Calculated properties

formula & space group & system & functional & remark & result \\
\hline
single Au adatom on one-layer MoTe$_{2}$ & - & - & transition-state theory on r2SCAN+rVV10 & this method missed its lab check on barriers & surface-diffusion hop rate per path, lowest-barrier direction, 25 °C 4.2e+09 s⁻¹; surface-diffusion hop rate per path, lowest-barrier direction, 100 °C 1.4e+10 s⁻¹; surface-diffusion hop rate per path, lowest-barrier direction, 250 °C 5.4e+10 s⁻¹ \\
(001)-oriented polar orthorhombic HfO$_{2}$ (space group Pca2_1) between short-circuited (110)-oriented tungsten electrodes & - & 8 cation planes, body-centred cubic W strained to fit the film, ideally sharp interfaces, monodomain, P taken relative to cubic fluorite, top interface with 1/2 N added and 1/2 O removed per outermost cation, P toward the top interface & PBEsol on r2SCAN+rVV10 geometries & not checked against measurements & E$_{⊥}$ in the film (normal to the film plane, negative if opposing P) -1.6 MV/cm \\
non-crystalline Ga-Zn oxide of metal composition Ga:Zn = 2:1 & - & Zn atom (bonded to 4 O; 3.88 Å from the defect) at an O vacancy holding one H (charge -1; as H on metal; the missing O was bonded to 3 Ga; nearest metals Ga at 1.2 Å, Ga at 1.8 Å, Ga at 2.8 Å, Ga at 2.9 Å and Zn at 3.5 Å) & r²SCAN & such values missed their lab check; a learned potential made the glass; metals trap two of the electrons & zinc-67 quadrupolar coupling C_Q -19.0 MHz; electric-field-gradient (EFG) asymmetry η 0.67 \\
quartz-type GeO$_{2}$ & - & palladium at an interstitial site (Pd$_{\mathrm{i}}$) & r²SCAN & - & QTAIM charge of the Pd atom with the defect in the +3 charge state 1.33 e; QTAIM charge of the Pd atom with the defect in the +1 charge state 0.61 e; QTAIM charge of the Pd atom with the defect in the 0 charge state 0.16 e; QTAIM charge of the Pd atom with the defect in the -1 charge state 0.29 e; QTAIM charge of the Pd atom with the defect in the -2 charge state -0.03 e \\
the gas-phase protolysis GeH2F2 + HF → GeHF3 + H2 & - & - & transition-state theory with Eckart tunneling on CCSD(T)//ωB97X-D3(BJ) & the same calculation in ωB97M-V missed its lab check on rates; its basis overbinds saddles with such heavy atoms, so the barrier is probably too low & log10 of the bimolecular rate constant in cm³/(molecule·s) at 100 °C (high-pressure limit) -33.1; log10 of the bimolecular rate constant in cm³/(molecule·s) at 200 °C (high-pressure limit) -28.8; log10 of the bimolecular rate constant in cm³/(molecule·s) at 300 °C (high-pressure limit) -26.0; log10 of the bimolecular rate constant in cm³/(molecule·s) at 400 °C (high-pressure limit) -23.9 \\
RhSi & Pnma & V migration by the vacancy mechanism, on Rh's site, paired with a vacancy of Rh, axes b < a < c & r²SCAN & - & Bader charge on V at the saddle point 1.03 e; local magnetic moment on V in the transition state 1.74 Bohr magnetons; transition-state relaxation volume 1.2 Å^3; closest V-Si contact in the saddle-point configuration 2.44 angstrom; closest V-Rh contact in the saddle-point configuration 2.80 angstrom \\
a C dangling bond (backed by three Si) with B in place of the C near the interface of Al2O3 on 4H-SiC(0001) & - & 1.1 Å into the 4H-SiC from interface 2, the C face, (000-1), of 4H-SiC against Al2O3 & HISS & one site in one model; not checked against measurements & passivation reaction energy (negative if exothermic) exchanging atoms with α-rhombohedral B and graphite (Fermi level at mid-gap of 4H-SiC) 1.23 eV \\
polar Pca2₁ Hf$_{0.5}$Zr$_{0.5}$O$_{2}$ with cation-site fractions of 9.38% Sc and 9.38% V & - & 0 GPa, Hf$_{13}$Zr$_{13}$Sc$_{3}$V$_{3}$O$_{64}$ quasirandom supercell, single configuration, single domain, 1-axis on the long axis, 3-axis on the polarization vector as defined from cubic fluorite & r2SCAN+rVV10 & not checked against measurements; functionals disagree widely & stress-form piezoelectric constant (e33) -1.38 C m⁻² \\
α-cristobalite SiO2(101) with 4.9 single silanols per nm² & - & band of the O-H stretch of hydrogen-bonded OH bonded to Mo (one mode per cell) at the reacting site after the step O-MoCl3(OH)* + H2O → O-MoCl2(OH)2* + HCl (earlier: MoCl5 binds at O-H and loses Cl as HCl, then H2O replaces the grafted group's Cl with OH, releasing HCl), 1.6 nm² cell & r2SCAN+rVV10 & such values missed their lab check in r2SCAN+rVV10; the product may have lower forms; rough for a hydrogen-bonded group & anharmonic vibrational frequency in the Morse approximation 2878 1/cm \\
O vacancy with added NH near the interface of amorphous HfO$_{2}$ on amorphous InGaZn$_{4}$O$_{7}$ & - & 0.6 Å deep in a-InGaZn$_{4}$O$_{7}$, measured from interface 1 & r²SCAN & one site in one model; the glass itself may hold the carrier; the passivant doesn't stay bonded at the defect; includes a wider rearrangement of the stack; an unsure charge correction; its depth differs with its charge; the same calculation in HSE06 missed its lab check & ε(+6/0) − E$_{VBM}$, a-InGaZn$_{4}$O$_{7}$ 0.86 eV \\
HfZrO$_{4}$ & Pc, no. 7 & tungsten-aluminum pair (WHf–AlHf), polar orthorhombic phase, Hf and Zr in alternate (001) planes, charge 0, spin 1/2, about C1 symmetry, nucleus: Zr with 7 O at 2.01 to 2.35 Å, 3.46 Å from the atom with the most spin & PBEsol on HSE06 geometries & not checked against measurements & C$_{Q}$(⁹¹Zr) -28.4 MHz \\
O-deficient nonpolar orthorhombic HfO$_{2}$ (Pbcn) with uncompensated vacancies on 3.12% of the O sites & - & constrained to polar-phase (001) (ε$_{biaxial}$ = -2%), own most stable orientation, Hf$_{32}$O$_{62}$ per cell & r²SCAN & not checked against measurements & total energy relative to the ferroelectric orthorhombic (Pca2_1) film 14.3 meV per formula unit \\
abstraction reaction O + Co(acac)2 → OH + Co(CH$_{3}$C(O)CHC(CH$_{2}$)O)(acac) (gas phase) & - & acac: acetylacetonate & PBE0-D3(BJ)//ωB97X-D3(BJ) & the same calculation in ωB97M-V missed its lab check on activation energies & ΔH‡(298 K) from separated reactants on the quartet surface -16.2 kJ/mol \\
4H-SiC & P63mc & Be on Si's site next to Ti on Si's site, 4H polytype, charge 0, spin 1, on the hexagonal site of Si and the quasi-cubic site of Si, about Cs symmetry, nucleus: Ti with 4 C at 1.99 to 2.06 Å, part of the defect, 4.33 Å from the atom with the most spin & HSE06 & transition-metal guests' couplings missed their lab check; much of the isotropic part may be the PAW potential's error; the orbital term is left out, and may be large & ⁴⁷Ti Fermi contact term a$_{iso}$ -3.61 MHz \\
w-AlN & - & zinc-zinc pair (ZnAl–ZnAl), 0 charge state, spin-1, near-Cs symmetry & HSE06 & sensitive to the k-mesh & total spin population on the Al atoms 0.01 electrons; total spin population on the N atoms 1.89 electrons; total spin population on the Zn atoms 0.10 electrons \\
amorphous In-Ga-Zn oxide (In:Ga:Zn = 2:3:1) & - & H atom (neighbours Zn at 1.82 Å (which has 3 O), In at 2.05 Å (5 O); nearest O at 2.47 and 2.51 Å) at an O vacancy with one H 2.5 Å away (charge -1; as H on metal; the missing O was bonded to 2 In, 1 Ga and 1 Zn; the metals nearest to the vacant site are In at 1.6 Å, Ga at 1.7 Å, Zn at 2.3 Å, In at 2.6 Å and In at 3.5 Å) & LAK on r2SCAN geometries & such values missed their lab check, which had only other elements; a learned potential made the glass; metals trap two of the electrons, and in HSE06 such forms are almost never as stable as charge +1 & electric quadrupole coupling constant C_Q of the ²H nucleus 0.035 MHz; electric-field-gradient (EFG) asymmetry η 0.54 \\
bare Ru(0001) & - & band of the C-H stretch of CH3 bonded to Al and Ru (one mode per cell) at the reacting site after the step AlMe3 → AlMe2* + Me*, 1.0 nm² cell & r2SCAN+rVV10 & such values missed their lab check in r2SCAN+rVV10; the product may have lower forms & harmonic vibrational frequency 2977 1/cm; anharmonic vibrational frequency in the Morse approximation 2844 1/cm; harmonic frequency with H replaced by D 2193 1/cm \\
tetragonal Os$_{2}$Al$_{3}$ & I4/mmm, no. 139 & free-standing [110] nanowire (d = 0.99 nm), 25 atoms per unit cell, composition Al$_{15}$Os$_{10}$ & PBEsol on rescaled r2SCAN geometries & this method missed its lab check on elements' work functions; partly reconstructed from the ideal cut & WF 4.41 eV \\
orthorhombic TiSi$_{2}$ & Fddd, no. 70 & phosphorus at an interstitial site (P$_{\mathrm{i}}$), competing low-energy geometry, P_Si plus the kicked-out Si in an off-lattice position, P coordination: 5 Ti + 6 Si, d(P–nearest ideal Si site) = 0.00 Å & r²SCAN & rough, from a coarse k-mesh & relaxation volume 16.1 Å^3 \\
monoclinic HfO$_{2}$ & P2$_{1}$/c, no. 14 & silicon-sulfur pair (SiHf–SO), charge +1, spin 1/2, on the O site with 4 Hf at a mean 2.20 Å, about C1 symmetry, nucleus: S with 1 Si at 2.18 Å, 1 O at 2.35 Å and 3 Hf at 2.57 to 2.76 Å, part of the defect and with the most spin & HSE06 & this charge is never the stable one; the isotropic part lacks core polarization & sulfur-33 hyperfine interaction principal value closest to zero -18.0 MHz; principal component of A(³³S) with the second-largest magnitude -18.6 MHz; largest-magnitude principal value of the ³³S hyperfine tensor 138 MHz \\
Pd(111) + 1.3 Br/nm² (adsorbed on the bare surface) & - & reaction Br(g) → Br(surface), surface area of 0.79 nm² per cell & RPBE//r2SCAN+rVV10 & r2SCAN+rVV10 missed its lab check; its electronic state is in doubt; r2SCAN+rVV10's magnetism here may be an artefact & mean reaction energy between zero coverage and this coverage -2.42 eV \\
reaction PtCl2(CO)2* + H* → PtCl(CO)2* + HCl* on Si-terminated PtSi(011) (axes b < a < c) precovered with 2.5 H per nm² & - & in-plane cell area 1.58 nm² & rev-vdW-DF2 & this method missed its lab check on clean surfaces' barriers; the barrier may be too high, as the path starts above the reactants' lowest state; the clean surface's value is doubtful & E$_{TS}$(covered) − E$_{TS}$(clean), both relative to the gas phase 0.02 eV \\
adsorbate-free Mo (110) facet & - & surface Mo atom (bonded to H and 10 Mo, and to B of the adsorbate; 0.1 Å above the adsorbate-free surface's top heavy atom; one of 2 alike) beside the adsorbed product of the step B2H6 → H* + B2H5* (B2H6 dissociates at its B-H bond), surface concentration Γ = 0.89 nm⁻² & r2SCAN+rVV10 & the product may have lower forms & Mo–H bond length 1.92 angstrom; d$_{min}$(Mo–Mo) 2.69 angstrom; longest Mo-Mo bond distance 3.16 angstrom; Mo–B bond length to the adsorbate 2.29 angstrom \\
Sn(NMe2)4 adsorbed on bare bixbyite In2O3(111) & - & coverage 0.56 per nm², intact & r2SCAN+rVV10 & a bond of the surface opens & surface distortion energy 0.79 eV; adsorbate strain energy (distortion/interaction analysis) 1.49 eV; interaction energy of the strained adsorbate and surface in the distortion/interaction analysis -5.44 eV; adsorption energy contribution from nonlocal vdW correlation -1.08 eV \\
adsorbate-free Al (111) facet & - & surface Al atom (bonded to 9 Al, and to N of the adsorbate; level with the adsorbate-free surface's top heavy atom; one of 3 alike) beside the adsorbed product of the step NH2* → NH* + H* (earlier: NH2 is adsorbed alone), surface concentration Γ = 0.91 nm⁻² & r2SCAN+rVV10 & the product may have lower forms & d$_{min}$(Al–Al) 2.76 angstrom; longest Al-Al bond distance 2.97 angstrom; Al–N bond length to the adsorbate 1.93 angstrom \\
non-crystalline In-Zn oxide of metal composition In:Zn = 2:1 & - & In atom (bonded to 4 O; 3.70 Å from the defect) at an O vacancy holding two H (charge 0; as two H on metals; the missing O was bonded to 4 In; nearest metals In at 1.7 Å, In at 2.4 Å, In at 2.4 Å, In at 2.8 Å and Zn at 3.7 Å) & r²SCAN & such values missed their lab check, which had only other elements; a learned potential made the glass; includes a lasting rearrangement of the glass & ¹¹⁵In NMR quadrupolar coupling parameter C_Q 325 MHz; electric-field-gradient (EFG) asymmetry η 0.42 \\
the aqueous cleavage of the Ge-Ge bond of GeH(GeH3)(OH)-GeH3 (a cluster model of germanium) by OH⁻ with N(CH3)4⁺ & - & 3 further explicit waters, etchant at 1 mol/L, its parts already together, associative path & r2SCAN-D4/SMD//B3LYP-D4 & this method missed its lab check; ωB97M-V's barriers for Ge and SiGe are far above those from measured etch rates & maximum Gibbs energy rise from the reactants or any minimum to a later transition state at 25 °C 67.3 kJ/mol; decadic logarithm of the Eyring–Polanyi rate per bond in s⁻¹ at 25 °C with the pre-formed etchant complex at 1 mol dm⁻³ 1.0 \\
the gas-phase ligand exchange MgCp2 + AlCl3 → MgCpCl + AlCpCl2 & - & - & collision-limit rate theory on CCSD(T)//ωB97X-D3(BJ) & not checked against measurements; no saddle was found, and the real rate may be far lower; the pair may be trapped as a complex & upper limit to log₁₀ k at 100 °C (high-pressure limit, k in cm³ molecule⁻¹ s⁻¹) -13.0; upper limit to log₁₀ k at 200 °C (high-pressure limit, k in cm³ molecule⁻¹ s⁻¹) -12.0; upper limit to log₁₀ k at 300 °C (high-pressure limit, k in cm³ molecule⁻¹ s⁻¹) -11.3; upper limit to log₁₀ k at 400 °C (high-pressure limit, k in cm³ molecule⁻¹ s⁻¹) -10.8 \\
reaction of SiHCl$_{3}$ with PH$_{3}$ to form PH$_{2}$SiCl$_{3}$ and H$_{2}$ in the gas phase & - & - & PBE0-D3(BJ)//ωB97X-D3(BJ) & - & molar reaction enthalpy Δ$_{r}$H at T = 298 K -16.9 kJ/mol \\
free pair of neutral lanthanum and rhenium atoms & - & lowest electronic state found, relative to the separated-atom limit & scalar-relativistic ωB97M-V & not checked against measurements & interatomic potential at 0.9 Å 504.0 eV; interatomic potential at 1 Å 312.5 eV \\
adsorbate-free Ge(100) with buckled Ge-Ge dimers in a p(2×2) arrangement & - & F atom (in F4W; bonded to W; F-W 1.84 Å; one of 2 alike) of the adsorbed product of the step WF5* → WF4* + F* (earlier: WF6 dissociates at its bond to F), surface concentration Γ = 0.78 nm⁻² & PBEsol ΔSCF on r2SCAN+rVV10 geometries & not checked against measurements; the product may have lower forms; less sure, as electrons probably drifted into a level that the hole pulls down & F 1s BE shift (reference: F attached to W in WF$_{6}$ vapor) -3.78 eV \\
amorphous InGaZnO_x (In/Ga/Zn molar ratio 10/1/1) & - & In atom (bonded to 6 O; 3.32 Å from the defect) at interstitial H (charge +1; as a hydroxyl; nearest metals In at 2.6 Å, Ga at 2.7 Å, In at 2.7 Å, In at 3.3 Å and In at 3.4 Å) & LAK on r2SCAN geometries & such values missed their lab check, which had only other elements; a learned potential made the glass; includes a lasting rearrangement of the glass; the sign means little, as η is near 1 & ¹¹⁵In NMR quadrupolar coupling parameter C_Q -203 MHz \\